We ran HSE06@PBE on ZrGeO4 (space group I-4m2) (at 8 GPa) and found that its calculated smallest direct gap is 5.493 eV.
We ran PET-OMAD-S+D3(BJ) (machine-learned potential) on α-Zn3P2 (space group P42/nmc) (+1% biaxial strain in the (100) plane) and found that its energy relative to the unstrained cell is 1.601 meV/atom and its mean in-plane stress, positive in tension is 1.483 GPa.
We ran r2SCAN on Al6Ni2PtRh3 (space group P4mm) (ε_biax = -2.25% in the (001) plane) and found that its lattice constant a is 2.887 Å, its lattice constant c is 18.47 Å, its density is 8.451 g/cm³, its mean distance to the nearest neighbour is 2.535 Å, its shortest distance from Pt to its first shell of neighbours is 2.670 Å and its longest distance from Pt to its first shell of neighbours is 3.275 Å.
When AlAsBN (space group P3m1) (under 5 GPa pressure) is calculated with HSE06@PBE, the calculated smallest direct gap is 1.189 eV.
We ran PBE on As3B2Ga (space group Imm2) ((001) plane strained biaxially by +1%, remaining dimensions unchanged) and found that its mean distance to the nearest neighbour is 2.165 Å, its shortest distance from B to its first shell of neighbours is 2.116 Å and its longest distance from B to its first shell of neighbours is 2.167 Å.
When MnAg2Sn (space group Fm-3m) is calculated with PBE (remark: without LO-TO splitting), the highest zone-center phonon frequency is 133 cm⁻¹.
When monoclinic ZrO2 (space group P21/c) (-1% biaxial strain in the (010) plane) is calculated with PBE, the mean electron effective mass is 1.36 electron masses.
When GeInSbSe4 (space group I-4m2) is calculated with PBEsol, the density is 6.001 g/cm³, the mean distance to the nearest neighbour is 2.768 Å, the lattice constant a is 5.613 Å, the lattice constant c is 10.98 Å and the mean distance from the In site to its 6 nearest neighbours is 2.786 Å.
We ran PET-MAD-S 1.6 (machine-learned potential) on ScH2F (space group P4/mmm) (remark: without LO-TO splitting) and found that its highest zone-center phonon frequency is 1396 cm⁻¹.
We ran PBEsol on As4Cr3Fe (space group P2/m) and found that its volume is 15 Å³ per atom.
We ran LDA on InGaPAs (space group Pmm2) and found that its lowest optical phonon at the zone centre (negative if imaginary) is 67.74 cm⁻¹.
We ran PBEsol on ordered Hf0.75Zr0.25O2 (space group P-42m) (ε_biax = -2.4% in the (001) plane) and found that its energy relative to the unstrained cell is 25.37 meV/atom and its mean in-plane stress, positive in tension is -15.65 GPa.